We ran r2SCAN+U on ZnNiO2 (R-3m) (remark: without scattering by spins) and found that its κL along a at room temperature (BTE, r2SCAN+U) is 12.09 W/m·K, its lattice thermal conductivity along the b axis at room temperature (BTE, r2SCAN+U) is 12.09 W/m·K, its κph ∥ c (300 K, BTE, r2SCAN with Hubbard U) is 12.15 W/m·K, its maximum directional κL at room temperature from the r2SCAN+U phonon Boltzmann transport equation is 12.15 W/m·K and its average lattice thermal conductivity of the isotopically pure crystal at room temperature (BTE, r2SCAN+U) is 12.37 W/m·K.